Simulation summary

Sc₅Bi₃ in #193
functional: r2SCAN+rVV10
remark: the magnetic order is undecided
highest magnetic moment on any atom: 0.40 μ_B
magnetization: 0.09 T
absolute value of the spin polarization at E_F: 1 %
energy gain of the FM state over the most stable alternative spin configuration: 3 meV per magnetic atom